DFT results

freestanding Hf₀.₅Zr₀.₅O₂ membrane with (101) faces and 6 cation layers, derived from the tetragonal P42/nmc polymorph, indexed on a 3.6 × 3.6 × 5.2 Å cell, Hf and Zr in alternate planes, bare, doped with 1 Ta for Hf and 1 N for O per 45 Å² cell, dopants in the second cation layer by r2SCAN+rVV10 (remark: not checked against measurements; the doped film is only metastable) → solution energy for uptake of monoclinic TaON and release of monoclinic HfO₂ 0.273 eV per Ta, doping-induced shift of the dopant-side vacuum level relative to the far-side vacuum level -1.11 eV